Calculated properties

Crystal  Case  Functional  Remark  Result
non-crystalline Ga₂O₃  O atom (bonded to 3 Ga; 2.94 Å from the defect) at an O vacancy (charge 0; the missing O was bonded to 3 Ga; nearest metals Ga at 1.5 Å, Ga at 1.6 Å, Ga at 2.5 Å, Ga at 3.3 Å and Ga at 3.3 Å)  HSE06 on r2SCAN geometries  such values missed their lab check; a learned potential made the glass  ¹⁷O C_Q 6.57 MHz
a-InZnO (In:Zn = 2:1)  O atom (bonded to 2 In and 2 Zn; 3.47 Å from the defect) at interstitial H (charge -1; as a hydroxyl; nearest metals Zn at 2.6 Å, In at 2.7 Å, In at 2.8 Å, Zn at 2.9 Å and In at 3.1 Å)  r²SCAN  such values missed their lab check; a learned potential made the glass; it may ionize in a larger cell; metals trap two of the electrons, and in HSE06 such forms are almost never as stable as charge +1  ¹⁷O C_Q 3.17 MHz; EFG asymmetry parameter η 0.15
amorphous In-Ga oxide (In:Ga = 1:5)  O atom (neighbours Ga at 1.90 Å (which has 5 O), In at 2.12 Å (5 O), In at 2.13 Å (6 O); 2.76 Å from the defect) at an O vacancy holding one H (charge +1; as H on metal; the missing O was bonded to 1 In and 2 Ga; nearest metals Ga at 1.8 Å, In at 2.2 Å, Ga at 2.3 Å, Ga at 3.4 Å and Ga at 3.7 Å)  HSE06 on r2SCAN geometries  such values missed their lab check; a learned potential made the glass  ¹⁷O C_Q 3.55 MHz; EFG asymmetry parameter η 0.76
amorphous indium gallium zinc oxide with an atomic ratio of In:Ga:Zn = 1:3:6  O atom (bonded to 1 In, 1 Ga and 2 Zn; 2.82 Å from the defect) at interstitial H (charge +1; as a hydroxyl; nearest metals Zn at 2.2 Å, Zn at 2.4 Å, Zn at 2.4 Å, Ga at 2.6 Å and Zn at 2.8 Å)  r²SCAN  such values missed their lab check; a learned potential made the glass; includes a lasting rearrangement of the glass  ¹⁷O C_Q 2.51 MHz; EFG asymmetry parameter η 0.83